{"formula": "Mo2Re2S5Se3", "sg": "Cm, monoclinic", "case": "+1.2% biaxial strain in the (100) plane", "xc": "PBE+D3(BJ)", "near-Fermi-level density of states (DOS, window half-width ≈ 0.4 eV) [states/eV per atom]": 0.459, "strain energy per atom [meV per atom]": 2.763, "⟨σ∥⟩ (tension positive) [GPa]": 1.998}